{"compound": "La₂MgGe₃Si₃", "space_group": "Amm2", "method": "SevenNet-0 (machine-learned potential)", "remark": "doubtful: it relaxed to a cell whose proportions differ from the given one's by over 8%", "lowest ω_opt(Γ) (< 0 if imaginary) [cm-1]": -108.7}
{"compound": "In2GaN3", "space_group": "Cc", "method": "r2SCAN", "remark": "doubtful: it includes the strain energy of another functional's geometry", "enthalpy of formation [eV/atom]": -0.2}